At the r2SCAN molecular dynamics level, the recoil ejection of Mo from the surface of initially clean Mo(100) with 10.1 S atoms added per nm² (out-of-plane outward kick to Mo, recoil energy 11.1 eV, surface bonds 9 Mo-Mo and 4 Mo-S, 1.56 Å below the highest atom, 0.79 nm² cell, T 0 K, one MD run) shows a height gained by the molybdenum atom after 107.43 fs of 3.52 Å, a height gained by the molybdenum atom after 132.28 fs of 4.05 Å, a height gained by the molybdenum atom after 157.76 fs of 4.52 Å, a height gained by the molybdenum atom after 187.49 fs of 5.02 Å and a height gained by the molybdenum atom after 221.46 fs of 5.53 Å.